Simulation summary

HSE gives Al2 Au2 La1 Zn1 [No. 164] a density of states within about 0.2 eV of the Fermi energy of 0.400 states/eV per atom.
r²SCAN gives Cl6 S1 Tl2 [No. 71] (lattice fixed to that of K2SCl6) a mean nearest-neighbour (NN) spacing of 2.578 Å and a mean distance between the thallium site and the 12 closest atoms of 3.449 Å.
r²SCAN predicts that Se3 W1 [No. 14] (remark: doubtful: it includes the strain energy of another functional's geometry) has an E_f of -0.14 eV per atom.
LDA predicts that Ag1 Pd3 [No. 221] ((001) plane strained biaxially by -1.5%) has a calculated energy gap of 0.00 eV.
evGW0@PBEsol gives Cs5AuO2Te [P4/mmm] a calculated energy gap of 2.38 eV.
GGA-PBEsol gives Nb1 Pd4 Ta1 [No. 47] a lowest optical-branch frequency at the BZ center (negative for an imaginary mode) of 81.76 cm-1, an electron-phonon coupling constant λ of 0.379 and a mean free path of electrons at 300 K of 7.896 nm.
MS1 predicts that TiSb2 [P4/nmm] has a calculated energy gap of 0.00 eV.
mBEEF predicts that Ag4 Al1 Zn2 [No. 139] has a density of states within about 0.2 eV of the Fermi energy of 0.271 states/eV per atom.
HISS gives Ga1 Ge1 K1 Se4 [No. 82] a direction-averaged hole mass mh (harmonic mean) of 1.047 mₑ and a Γ-point frequency of the computational cell's topmost phonon branch of 292.4 cm-1.
r2SCAN+rVV10 predicts that Pb5Se3Te2 [Immm] has an average volume per atom of 31.0 Å^3/atom.
Stillinger-Weber (force field) gives S1 Se3 Zn4 [No. 156] (at p = 3 GPa) a lowest optical-branch frequency at the BZ center (negative for an imaginary mode) of 57.14 cm-1.
GGA-PBEsol predicts that Ba1 Ir1 O6 Rh1 [No. 149] has an E_f of -1.33 eV per atom.